We ran rev-vdW-DF2 on boron antimonide (P3m1, No. 156) and found that its D_calc is 6.025 g/cm³, its average nearest-neighbour interatomic distance is 2.262 Å, its cell parameter a is 3.681 Å, its unit-cell edge length c is 6.226 Å and its avg. NN distance at the Sb site (3 neighbors) is 2.262 Å.
We ran PET-OMat-S (machine-learned potential) on ordered Na0.5Li0.5BaAs (P-62m, No. 189) and found that its V/N is 29.6 Å³ per atom.
We ran PBEsol on cubic lanthanum aluminate (uniaxial [110] strain of -1.5%) and found that its strain-induced change in total energy is 2.892 meV atom⁻¹ and its uniaxial stress σ (positive in tension) is -5.559 GPa.
When C1 Ge4 Hf2 Si3 (R3m, No. 160) is calculated with r2SCAN (remark: doubtful), the density of states within about 0.2 eV of the Fermi energy is 0.403 states/eV per atom.
We ran r2SCAN on a two-dimensional structure of iron(II) sulfide and found that its vacuum work function is 4.94 eV.
We ran WC on Ca1 H6 Li1 Ti1 (F-43m, No. 216) (fixed LiSrTiH6 cell) and found that its net magnetic moment μ is 0.11 Bohr magnetons per atom.
When N8 Sn3 Zr3 (P-6, No. 174) is calculated with PET-OMAD-S (machine-learned potential) (remark: without LO-TO splitting), the maximum zone-center phonon frequency (no LO-TO splitting) is 778 cm⁻¹.
When SrPbTi2O6 (P4/mmm) (-3% biaxial strain in the (001) plane) is calculated with HSE06, the calculated Eg is 2.96 eV. When Pb0.5Sr0.5TiO3 (alloy) is measured, the optical gap is 3.55 eV (film).
We ran WC on scandium chloride (P63/m, No. 176) and found that its calculated Eg is 3.08 eV.
We ran r2SCAN on Hg1 Se6 Zn5 (Pm, No. 6) (biaxially strained by -1% in the (001) plane) and found that its orientationally averaged effective hole mass (harmonic average) is 0.281 m_0, its strain-induced change in total energy is 1.921 meV atom⁻¹ and its ⟨σ∥⟩ (tension positive) is -1.237 GPa.
We ran PBE on Li2 N4 Sb1 Ta1 (C2/m, No. 12) and found that its calculated Eg is 0.50 eV.
When Co9 Eu1 In2 (P4/mbm, No. 127) is calculated with PBE+U, the net magnetic moment μ is 0.48 Bohr magnetons per atom.
When Al7 As6 Ga2 P3 (Cm, No. 8) (-4.5% [100] uniaxial strain, lateral dimensions fixed) is calculated with PBEsol, the average nearest-neighbour interatomic distance is 2.366 Å, the minimum distance from As to its nearest neighbors is 2.387 Å and the longest As bond length in the first coordination shell is 2.432 Å.
When Ga3AlP3As (Amm2) (+1.2% uniaxial strain along [100]) is calculated with PBE, the cell parameter a is 3.982 Å, the cell length b is 7.868 Å, the unit-cell edge length c is 11.06 Å, the D_calc is 3.869 g/cm³, the average nearest-neighbour interatomic distance is 2.395 Å and the minimum distance from P to its nearest neighbors is 2.375 Å.
We ran RPBE on Ir5B4 (P63/mmc) (+3% biaxial strain in the (0001) plane) and found that its density of states within about 0.4 eV of the Fermi energy is 0.405 states/eV per atom.
When Se2 Ta1 Te2 W1 (P-6m2, No. 187) (uniaxial [1-100] strain of -0.8%) is calculated with rev-vdW-DF2, the cell parameter a is 3.473 Å, the unit-cell edge length c is 13.52 Å, the D_calc is 9.101 g/cm³, the average nearest-neighbour interatomic distance is 2.670 Å, the minimum distance from Se to its nearest neighbors is 2.607 Å and the longest Se bond length in the first coordination shell is 2.614 Å.
When hexagonal-diamond germanium (biaxially strained by +1.5% in the (0001) plane) is calculated with Tersoff (force field), the lowest Γ-point phonon frequency excluding acoustic modes (imaginary reported as negative) is 107.4 cm⁻¹.
We ran TPSS on A15 V3Ge (Pm-3n, No. 223) (uniaxial [111] strain of +1%) and found that its density of states within about 0.2 eV of the Fermi energy is 1.508 states/eV per atom.
We ran AM05 on Ba2 O9 Sr1 Ti3 (P4mm, No. 99) and found that its calculated direct gap Eg,dir is 2.235 eV.
When Ag5MnF8 (P-1) is calculated with PBE+U, the enthalpy of formation is -1.65 eV atom⁻¹.
When LiTi3O4 (Cmmm) is calculated with r2SCAN, the cell parameter a is 5.976 Å, the cell length b is 8.235 Å, the unit-cell edge length c is 2.955 Å, the D_calc is 4.899 g/cm³, the average nearest-neighbour interatomic distance is 2.032 Å and the minimum distance from O to its nearest neighbors is 1.966 Å.
We ran PBEsol on O6 Sc1 Sr2 Ta1 (Amm2, No. 38) ([001], [100] shear strain component = +1.8%) and found that its strain-induced change in total energy is 0.909 meV atom⁻¹ and its shear stress component is 1.228 GPa.
When Mg1 O3 Zn2 (Cm, No. 8) (biaxially strained by +0.75% in the (001) plane) is calculated with LDA, the V/N is 11.5 Å³ per atom.
We ran LDA on half-Heusler HfNiSn (F-43m) (remark: without LO-TO splitting) and found that its maximum zone-center phonon frequency (no LO-TO splitting) is 235 cm⁻¹.